Computed values

Substitutional Pb on the Na site (Pb_Na) in Na2CdBr4 [Cmmm] (1 in 8) was studied in HSE06 (remark: doubtful: it includes the strain energy of another functional's geometry), where its ΔE_sub equals 3.8 eV.
Within r2SCAN+SOC, substitutional Al on the Nb site (Al_Nb) in anti-NiAs-type niobium mononitride (1 in 18) is found to have a near-Fermi-level density of states (DOS, window half-width ≈ 0.4 eV) of 0.240 states/eV per atom.
Within mBEEF, TiW2 [Fd-3m] is found to have a near-Fermi-level density of states (DOS, window half-width ≈ 0.4 eV) of 0.525 states/eV per atom.
Within HSE06, the (001) surface plane of TaNbGe [Pnma] (8.4 Å film) (remark: doubtful: it includes the strain energy of another functional's geometry) is found to have a surface formation energy of 2.4 J/m^2.